* MnIr2Co(100) surface in I-4m2, film 3.6 angstroms in thickness: r2SCAN (remark: doubtful: it includes the strain energy of another functional's geometry) surface energy γ 2.18 J/m^2
* Pb7S5Se2(100) surface in P-1, film 8.2 angstroms in thickness: HSE06 surface energy γ 0.31 J/m^2
* AuCu2Zn(100) surface in I-4m2, film 9.4 angstroms in thickness: OFR2 (remark: doubtful: it includes the strain energy of another functional's geometry) surface energy γ 1.41 J/m^2
* Hf2Zr2CN in Cmmm, (100) surface, 3.8 Å film: r2SCAN surface energy γ 2.24 J/m^2
* MgCd4O5 in I-4, (100) surface, 3.9 Å film: HSE06 (remark: doubtful: it includes the strain energy of another functional's geometry) surface energy γ 1.33 J/m^2
* HfPtPd2(100) surface in I4/mmm, film 5.9 angstroms in thickness: BEEF-vdW (remark: doubtful: it includes the strain energy of another functional's geometry) surface energy γ 1.93 J/m^2
* Ti2Au3 in P4/nmm, (100) surface, 6.7 Å film: r2SCAN (remark: doubtful: it includes the strain energy of another functional's geometry) surface energy γ 1.89 J/m^2
* Zn3S2Te(10-10) surface in P6_3mc, film 6.8 angstroms in thickness: r2SCAN surface energy γ 0.60 J/m^2